Relaxed structures from a DFT study of As on Ga's site at the As core of the Lomer edge dislocation in GaAs (F-43m)

They can include metastable forms and reference structures, such as a clean host or a free molecule. Learned potentials proposed many of the starting structures, and made any amorphous part.

The defect in the dipole's cell (As281Ga279), relaxed in r2SCAN:
560
Lattice="19.9079 -20.1493 -2.0116 19.9108 20.1493 1.9971 0 0 16.0337" pbc="T T T"
Ga 19.944 -18.002 -0.008
As 22.038 -16.565 -0.009
As 18.065 -16.511 -0.011
Ga 20.431 -12.253 -0.007
Ga 24.427 -12.285 -0.008
Ga 16.535 -12.152 -0.008
Ga 12.574 -12.031 -0.022
As 26.508 -10.886 -0.009
As 18.52 -10.76 -0.005
As 22.446 -10.815 -0.008
As 10.615 -10.664 -0.008
As 14.599 -10.728 0.009
Ga 8.633 -6.673 -0.001
Ga 12.597 -6.673 -0.003
Ga 16.493 -6.57 0.001
Ga 20.366 -6.477 -0.006
Ga 24.38 -6.466 -0.004
Ga 28.469 -6.377 -0.007
Ga 32.582 -6.377 -0.008
As 10.615 -5.361 -0.002
As 6.728 -5.223 -0.001
As 14.503 -5.223 -0.003
As 18.351 -5.042 -0.004
As 22.317 -5.028 -0.006
As 26.359 -4.97 0
As 34.691 -4.971 -0.002
As 30.525 -4.853 -0.003
Ga 9.398 -1.234 -0.003
Ga 11.833 -1.235 -0.004
Ga 5.551 -0.82 -0.001
Ga 15.679 -0.82 -0.006
Ga 1.538 -0.742 0
Ga 19.693 -0.742 -0.006
Ga 23.731 -0.698 -0.01
Ga 37.32 -0.698 -0.014
Ga 27.825 -0.632 -0.019
Ga 33.227 -0.631 -0.021
As 30.526 4.345 1.654
Ga 28.825 2.732 1.927
Ga 32.226 2.732 1.926
As 19.55 -19.402 1.996
Ga 18.266 -15.101 1.997
Ga 22.244 -15.142 1.996
As 20.308 -13.677 1.997
As 24.337 -13.739 1.995
As 16.439 -13.527 1.998
Ga 14.611 -9.359 1.999
Ga 18.523 -9.365 1.998
Ga 22.45 -9.368 1.996
Ga 26.499 -9.394 1.995
Ga 10.615 -9.328 2
As 8.605 -8.019 2.001
As 12.624 -8.018 1.999
As 16.562 -7.951 1.999
As 20.465 -7.903 1.997
As 24.461 -7.93 1.996
As 28.511 -7.876 1.995
Ga 10.615 -4.027 2
Ga 6.845 -3.86 2.001
Ga 14.386 -3.86 1.999
Ga 18.16 -3.625 1.997
Ga 22.133 -3.594 1.996
Ga 26.232 -3.503 2.003
Ga 34.819 -3.504 2.001
Ga 30.526 -3.346 1.997
As 8.791 -2.509 2
As 12.439 -2.51 2
As 5.119 -2.213 2.003
As 16.112 -2.212 1.998
As 20.05 -2.148 1.997
As 24.062 -2.114 1.997
As 36.988 -2.113 1.992
As 28.233 -1.995 2.009
As 32.818 -1.995 2.007
Ga 8.181 1.912 2.002
Ga 13.051 1.912 1.999
Ga 4.05 2.1 2.004
Ga 17.183 2.1 1.997
Ga 21.197 2.147 1.996
Ga 25.137 2.208 1.99
Ga 35.915 2.209 1.984
As 10.616 3.107 2
As 6.237 3.468 2.002
As 14.995 3.468 1.998
As 19.102 3.584 1.997
As 23.076 3.637 1.992
As 26.778 3.937 1.975
As 34.274 3.937 1.973
Ga 8.599 7.717 2.002
Ga 12.635 7.717 2
Ga 16.715 7.864 1.999
Ga 20.711 7.896 1.998
Ga 24.606 7.997 1.994
Ga 28.568 8.117 1.977
As 10.617 9.241 2.001
As 14.633 9.263 2
As 18.695 9.333 2
As 22.621 9.389 1.997
As 26.542 9.42 2.009
Ga 24.649 13.579 2.001
Ga 16.763 13.683 2.004
Ga 20.775 13.672 1.999
As 18.824 15.121 2
As 22.79 15.106 2
Ga 19.944 -18.004 4.002
As 22.038 -16.566 4.001
As 18.065 -16.513 4.005
Ga 20.431 -12.253 4
Ga 24.427 -12.285 3.999
Ga 16.535 -12.152 4.004
Ga 12.574 -12.032 4.021
As 26.508 -10.886 3.998
As 18.52 -10.76 4.001
As 22.446 -10.815 3.999
As 10.615 -10.664 4.009
As 14.598 -10.729 3.988
Ga 8.633 -6.673 4.004
Ga 12.597 -6.673 4.002
Ga 16.493 -6.57 3.997
Ga 20.367 -6.476 3.999
Ga 24.379 -6.466 3.998
Ga 28.471 -6.375 3.997
Ga 32.58 -6.375 3.996
As 10.615 -5.361 4.003
As 6.728 -5.223 4.003
As 14.503 -5.223 4.002
As 18.351 -5.042 3.998
As 22.318 -5.028 3.999
As 26.359 -4.971 3.998
As 34.691 -4.971 3.996
As 30.525 -4.848 3.997
Ga 9.398 -1.234 4.004
Ga 11.833 -1.235 4.004
Ga 5.55 -0.82 4.006
Ga 15.68 -0.82 4.001
Ga 1.536 -0.741 4.007
Ga 19.695 -0.741 4
Ga 23.734 -0.692 3.999
Ga 37.316 -0.691 3.994
Ga 27.851 -0.543 3.998
Ga 33.2 -0.543 3.996
As 7.747 0.53 4.006
As 13.483 0.531 4.002
As 3.674 0.696 4.007
As 17.557 0.696 4
As 21.59 0.747 4
As 25.625 0.831 4
As 35.427 0.832 3.994
As 29.29 1.465 3.998
As 31.761 1.465 3.997
Ga 10.616 4.633 4.005
Ga 6.397 4.91 4.006
Ga 14.836 4.91 4.003
Ga 18.898 5.007 4.002
Ga 22.876 5.048 4.001
As 30.527 5.237 3.994
Ga 26.711 5.275 3.999
Ga 34.342 5.275 3.996
As 8.579 6.212 4.005
As 12.654 6.212 4.004
As 16.804 6.41 4.003
As 20.834 6.472 4.001
As 24.702 6.622 3.999
As 28.613 6.763 3.998
As 32.44 6.764 3.996
Ga 10.617 10.747 4.005
Ga 14.643 10.755 4.004
Ga 18.692 10.78 4.003
Ga 22.618 10.785 4
Ga 26.531 10.789 3.999
As 16.681 12.218 4.005
As 20.677 12.246 4.002
As 24.58 12.198 3.999
As 12.631 12.273 4.006
Ga 22.981 16.524 4.001
Ga 19.009 16.556 4.003
As 21.092 18.001 4.001
As 19.553 -19.407 6.006
Ga 18.29 -15.097 6.009
Ga 22.255 -15.143 6.005
As 20.326 -13.674 6.006
As 24.344 -13.738 6.003
As 16.476 -13.518 6.015
Ga 14.614 -9.353 5.987
Ga 18.526 -9.363 6.003
Ga 22.452 -9.368 6.002
Ga 26.499 -9.394 6.001
Ga 10.615 -9.323 6.018
As 8.604 -8.016 6.007
As 12.626 -8.015 6.005
As 16.566 -7.946 5.995
As 20.467 -7.902 6.002
As 24.463 -7.93 6
As 28.511 -7.876 6
Ga 10.615 -4.027 6.007
Ga 6.844 -3.86 6.006
Ga 14.387 -3.86 6.005
Ga 18.161 -3.625 6.001
Ga 22.134 -3.594 6.002
Ga 26.232 -3.503 5.993
Ga 34.819 -3.504 5.991
Ga 30.526 -3.345 5.997
As 8.791 -2.51 6.007
As 12.439 -2.511 6.007
As 5.119 -2.213 6.009
As 16.112 -2.212 6.004
As 20.05 -2.148 6.003
As 24.062 -2.113 6.002
As 36.988 -2.113 5.997
As 28.233 -1.995 5.987
As 32.817 -1.995 5.985
Ga 8.181 1.91 6.01
Ga 13.051 1.91 6.007
Ga 4.05 2.098 6.012
Ga 17.183 2.098 6.005
Ga 21.196 2.145 6.005
Ga 25.136 2.208 6.01
Ga 35.915 2.208 6.005
As 10.616 3.106 6.008
As 6.237 3.467 6.011
As 14.995 3.466 6.007
As 19.102 3.583 6.006
As 23.075 3.635 6.009
As 26.778 3.936 6.021
As 34.273 3.937 6.019
Ga 8.599 7.717 6.009
Ga 12.635 7.717 6.008
Ga 16.715 7.864 6.006
Ga 20.711 7.896 6.005
Ga 24.607 7.997 6.005
Ga 28.568 8.117 6.019
As 10.617 9.241 6.008
As 14.633 9.263 6.007
As 18.695 9.333 6.006
As 22.622 9.389 6.003
As 26.543 9.419 5.988
Ga 24.649 13.579 5.997
Ga 16.763 13.683 6.007
Ga 20.775 13.672 6.004
As 18.824 15.122 6.005
As 22.79 15.107 6.002
Ga 28.825 2.732 6.07
Ga 32.225 2.733 6.068
As 30.524 4.346 6.338
Ga 19.95 -18.006 8.01
As 22.043 -16.566 8.009
As 18.073 -16.515 8.011
Ga 24.432 -12.284 8.007
Ga 20.441 -12.249 8.009
Ga 16.55 -12.137 8.015
Ga 12.652 -11.936 8.036
As 26.511 -10.885 8.005
As 18.536 -10.751 8.011
As 22.454 -10.812 8.007
As 10.615 -10.66 8.021
As 14.658 -10.653 8.019
Ga 8.63 -6.67 8.01
Ga 12.601 -6.67 8.008
Ga 16.496 -6.566 7.998
Ga 20.369 -6.476 8.006
Ga 24.381 -6.466 8.001
Ga 28.469 -6.377 8.002
Ga 32.581 -6.377 8.001
As 10.615 -5.362 8.009
As 6.725 -5.221 8.01
As 14.506 -5.221 8.008
As 18.354 -5.04 8.003
As 22.319 -5.027 8.005
As 26.36 -4.97 7.997
As 34.69 -4.97 7.995
As 30.525 -4.852 7.997
Ga 9.398 -1.238 8.013
Ga 11.833 -1.239 8.013
Ga 5.551 -0.822 8.015
Ga 15.679 -0.822 8.01
Ga 1.54 -0.746 8.016
Ga 19.692 -0.745 8.009
Ga 23.73 -0.699 8.009
Ga 37.32 -0.699 8.004
Ga 27.824 -0.632 8.015
Ga 33.227 -0.632 8.013
As 7.749 0.528 8.015
As 13.482 0.529 8.011
As 3.675 0.694 8.016
As 17.556 0.694 8.009
As 21.586 0.742 8.009
As 25.627 0.814 8.011
As 35.425 0.815 8.006
As 29.283 1.328 8.023
As 31.769 1.33 8.022
Ga 10.616 4.632 8.013
Ga 6.401 4.91 8.014
Ga 14.832 4.909 8.011
Ga 18.886 5.007 8.01
Ga 22.852 5.051 8.012
Ga 26.68 5.31 8.022
Ga 34.372 5.31 8.02
As 8.581 6.212 8.013
As 12.652 6.212 8.012
As 16.796 6.41 8.011
As 20.815 6.475 8.011
As 24.664 6.631 8.016
Ga 10.617 10.747 8.012
Ga 14.643 10.755 8.01
Ga 18.69 10.781 8.009
Ga 22.616 10.786 8.005
Ga 26.528 10.795 7.987
As 16.679 12.219 8.009
As 20.674 12.247 8.007
As 24.576 12.203 7.995
As 12.631 12.273 8.01
Ga 22.981 16.524 8.004
Ga 19.008 16.556 8.008
As 21.092 18.001 8.007
As 28.507 6.852 8.061
As 32.544 6.853 8.059
Ga 30.526 5.64 8.27
As 19.555 -19.409 10.014
Ga 18.291 -15.096 10.014
Ga 22.257 -15.142 10.013
As 20.328 -13.672 10.013
As 24.346 -13.737 10.012
As 16.476 -13.519 10.015
Ga 18.535 -9.356 10.014
Ga 22.457 -9.365 10.01
Ga 26.501 -9.394 10.009
Ga 10.615 -9.309 10.017
Ga 14.644 -9.301 10.015
As 8.601 -8.005 10.018
As 12.629 -8.004 10.016
As 16.594 -7.913 10.015
As 20.475 -7.897 10.012
As 24.466 -7.928 10.007
As 28.512 -7.876 10.007
Ga 10.615 -4.032 10.017
Ga 6.843 -3.863 10.017
Ga 14.388 -3.863 10.016
Ga 18.157 -3.633 10.013
Ga 22.129 -3.599 10.012
Ga 26.218 -3.531 10.011
Ga 34.833 -3.531 10.009
Ga 30.526 -3.375 10.011
As 8.791 -2.514 10.017
As 12.439 -2.515 10.017
As 5.119 -2.215 10.019
As 16.111 -2.214 10.014
As 20.045 -2.154 10.013
As 24.058 -2.122 10.012
As 36.992 -2.122 10.007
As 28.221 -2.044 10.012
As 32.83 -2.044 10.01
Ga 8.182 1.91 10.019
Ga 13.05 1.91 10.015
Ga 4.053 2.097 10.021
Ga 17.18 2.097 10.014
Ga 21.191 2.143 10.014
Ga 25.128 2.2 10.014
Ga 35.924 2.201 10.009
Ga 28.781 2.657 10.026
Ga 32.271 2.658 10.024
As 10.616 3.106 10.017
As 6.239 3.467 10.019
As 14.993 3.467 10.015
As 19.098 3.583 10.014
As 23.068 3.634 10.015
As 26.77 3.927 10.017
As 34.281 3.928 10.015
Ga 8.6 7.717 10.017
Ga 12.633 7.717 10.016
Ga 16.71 7.865 10.014
Ga 20.701 7.9 10.014
Ga 24.592 8.012 10.016
Ga 28.49 8.213 10.034
As 10.617 9.242 10.016
As 14.63 9.264 10.015
As 18.687 9.336 10.014
As 22.606 9.398 10.013
As 26.482 9.496 10.02
Ga 24.646 13.583 9.998
Ga 16.762 13.683 10.01
Ga 20.773 13.673 10.011
As 18.823 15.122 10.011
As 22.787 15.109 10.006
As 30.526 4.231 10.124
Ga 19.95 -18.006 12.017
As 22.042 -16.566 12.016
As 18.073 -16.514 12.016
Ga 24.432 -12.283 12.016
Ga 20.442 -12.248 12.017
Ga 16.55 -12.137 12.014
Ga 12.652 -11.936 11.996
As 26.511 -10.883 12.015
As 18.536 -10.751 12.017
As 22.455 -10.81 12.016
As 10.615 -10.66 12.012
As 14.659 -10.652 12.011
Ga 8.63 -6.67 12.026
Ga 12.601 -6.669 12.024
Ga 16.495 -6.566 12.032
Ga 20.367 -6.477 12.019
Ga 24.375 -6.474 12.016
Ga 28.467 -6.385 12.015
Ga 32.583 -6.385 12.014
As 10.615 -5.362 12.025
As 6.725 -5.221 12.025
As 14.505 -5.221 12.023
As 18.353 -5.04 12.025
As 22.317 -5.029 12.018
As 26.353 -4.985 12.015
As 34.697 -4.985 12.013
As 30.525 -4.867 12.014
Ga 9.398 -1.239 12.021
Ga 11.833 -1.239 12.021
Ga 5.552 -0.823 12.024
Ga 15.678 -0.822 12.019
Ga 1.542 -0.747 12.024
Ga 19.69 -0.747 12.018
Ga 23.727 -0.704 12.016
Ga 37.324 -0.703 12.012
Ga 27.815 -0.647 12.015
Ga 33.236 -0.647 12.013
As 7.749 0.528 12.023
As 13.481 0.529 12.019
As 3.676 0.693 12.025
As 17.555 0.694 12.018
As 21.585 0.74 12.017
As 25.624 0.809 12.017
As 35.428 0.811 12.011
As 29.278 1.308 12.015
As 31.774 1.309 12.014
Ga 10.616 4.633 12.021
Ga 6.402 4.91 12.023
Ga 14.831 4.91 12.019
Ga 18.884 5.007 12.018
Ga 22.85 5.052 12.017
Ga 26.682 5.308 12.015
Ga 34.37 5.308 12.013
Ga 30.526 5.613 12.014
As 8.581 6.213 12.022
As 12.651 6.213 12.021
As 16.795 6.412 12.019
As 20.813 6.476 12.018
As 24.665 6.63 12.016
As 28.508 6.853 12.015
As 32.543 6.854 12.013
Ga 10.617 10.747 12.02
Ga 14.641 10.755 12.019
Ga 18.685 10.783 12.017
Ga 22.606 10.794 12.016
Ga 26.498 10.847 12.015
As 16.676 12.221 12.016
As 24.548 12.236 12.015
As 12.63 12.273 12.018
As 20.666 12.252 12.017
Ga 22.985 16.516 12.017
Ga 19.013 16.55 12.018
As 21.097 17.995 12.017
As 30.526 4.232 13.905
As 19.552 -19.404 14.022
Ga 18.29 -15.096 14.018
Ga 22.256 -15.142 14.02
As 20.326 -13.673 14.02
As 24.344 -13.737 14.02
As 16.477 -13.517 14.015
Ga 14.614 -9.353 14.044
Ga 18.526 -9.363 14.026
Ga 22.452 -9.367 14.023
Ga 26.499 -9.395 14.021
Ga 10.615 -9.323 14.016
As 8.604 -8.016 14.029
As 12.626 -8.015 14.027
As 16.566 -7.946 14.036
As 20.467 -7.902 14.024
As 24.462 -7.929 14.024
As 28.51 -7.877 14.022
Ga 10.615 -4.027 14.027
Ga 6.845 -3.86 14.029
Ga 14.387 -3.86 14.028
Ga 18.16 -3.626 14.027
Ga 22.13 -3.598 14.022
Ga 26.218 -3.531 14.02
Ga 34.833 -3.531 14.018
Ga 30.526 -3.375 14.017
As 8.791 -2.51 14.027
As 12.439 -2.511 14.027
As 5.119 -2.213 14.03
As 16.111 -2.212 14.025
As 20.048 -2.15 14.024
As 24.059 -2.121 14.022
As 36.991 -2.121 14.017
As 28.221 -2.044 14.018
As 32.83 -2.044 14.016
Ga 8.182 1.91 14.027
Ga 13.05 1.91 14.023
Ga 4.053 2.098 14.029
Ga 17.18 2.098 14.022
Ga 21.191 2.143 14.02
Ga 25.128 2.201 14.019
Ga 35.924 2.202 14.013
Ga 28.781 2.658 14.005
Ga 32.271 2.658 14.003
As 10.616 3.107 14.025
As 6.239 3.467 14.027
As 14.993 3.467 14.023
As 19.098 3.583 14.022
As 23.068 3.634 14.019
As 26.77 3.928 14.013
As 34.281 3.928 14.011
Ga 8.6 7.719 14.026
Ga 12.633 7.718 14.025
Ga 16.709 7.866 14.023
Ga 20.7 7.901 14.021
Ga 24.591 8.012 14.015
Ga 28.49 8.213 13.995
As 10.617 9.243 14.026
As 14.63 9.266 14.024
As 18.686 9.338 14.023
As 22.605 9.399 14.019
As 26.482 9.496 14.011
Ga 24.646 13.583 14.033
Ga 16.767 13.675 14.025
Ga 20.774 13.672 14.025
As 18.824 15.12 14.024
As 22.788 15.109 14.028
Ga 30.526 5.642 15.757
As 7.748 0.531 16.032
As 13.482 0.531 16.028
As 3.675 0.696 16.034
As 17.556 0.696 16.027
As 21.588 0.745 16.026
As 25.627 0.815 16.023
As 35.425 0.816 16.017
As 29.283 1.329 16.007
As 31.769 1.33 16.006
Ga 10.616 4.633 16.03
Ga 6.401 4.91 16.031
Ga 14.832 4.91 16.028
Ga 18.886 5.008 16.026
Ga 22.852 5.052 16.022
Ga 26.68 5.31 16.008
Ga 34.372 5.311 16.006
As 8.581 6.213 16.03
As 12.652 6.213 16.029
As 16.796 6.411 16.027
As 20.815 6.476 16.024
As 24.664 6.632 16.016
As 28.507 6.853 15.969
As 32.545 6.854 15.968
Ga 10.617 10.746 16.032
Ga 14.643 10.754 16.031
Ga 18.69 10.781 16.03
Ga 22.616 10.787 16.028
Ga 26.527 10.795 16.044
As 16.68 12.219 16.033
As 20.674 12.247 16.029
As 24.576 12.204 16.036
As 12.631 12.272 16.033
Ga 22.982 16.523 16.03
Ga 19.012 16.552 16.029
As 21.094 18 16.028
